Calculated properties

CaMgZn2Al2 (P-3m1), Ga_Zn, 1-in-12 replacement by mBEEF -> density of states within about 0.4 eV of the Fermi energy 0.359 states/eV per atom
In3PAs2 (P-3m1), neutral V_In (next to 6 As), cell size N_atoms = 24 by DFT-PBEsol -> mean outward displacement of first-shell atoms from the defect site -0.050 Å, largest atomic shift in the host crystal 0.306 Å
Sc4HfTiO10 (Cm), neutral Ti_Sc (site 2 of 4), cell size N_atoms = 48 by DFT-PBEsol -> net spin magnetisation per cell 1 μB, maximum spin magnetic moment on a single atom 0.284 μB
TiPtCuAl (F-43m) by PET-OMat-S (machine-learned potential) -> lowest zone-centre optic mode frequency (negative when imaginary) 89.42 cm⁻¹
WCrB (Pnma), neutral W vacancy, 24-atom cell, from the pure elements by PET-OMat-S (machine-learned potential) -> formation energy 3.5 eV
Ge3AsP2 (C2/m) by rVV10 -> average volume per atom 23 Å^3/atom
HfBi3 (Cmcm) by DFT-r2SCAN -> average volume per atom 28 Å^3/atom
Ti7Cr6 (10-11) surface (R-3m), film thickness 12.3 Å by DFT-HSE06 -> theoretical E_gap 0.0 eV
YZnSn (P63/mmc), Ca_Y (next to 6 Zn), 1-in-12 replacement by DFT-r2SCAN -> lattice parameter along the a axis 4.460 Å, lattice parameter c 16.17 Å, average bond length at the dopant site (6 nearest neighbors) 2.939 Å, relative change in mean atomic volume 0.232 %
AlB4P3As2 (R3m), neutral Al-on-B antisite (site 4 of 4), 70-atom cell by DFT-r2SCAN -> mean outward displacement of first-shell atoms from the defect site 0.272 Å, largest atomic shift in the host crystal 0.481 Å
Co2Ni3 (I4/mmm) by EAM (force field) -> compression modulus 180 GPa
Sr3YZn4 (110) surface (P4/mmm), film thickness 13.2 Å by HISS -> theoretical E_gap 0.0 eV
HfPdCuSi2 (I-4m2) by r2SCAN+D3(BJ)-ATM+SOC (remark: doubtful: it includes the strain energy of another functional's geometry) -> enthalpy of formation -0.6 eV per atom
CaZn2Al2 (110) surface (P4/nmm), film thickness 6.2 Å by DFT-r2SCAN -> work function φ 3.8 eV
BZrN2Cl (I-4m2) by DFT-r2SCAN -> average volume per atom 14 Å^3/atom
IrNi4 (I4/m), (110) surface, 11.9 Å film by DFT-r2SCAN -> density of states within about 0.2 eV of the Fermi energy 1.193 states/eV per atom, near-E_F spin polarization -48.13 %, maximum spin magnetic moment on a single atom 0.928 μB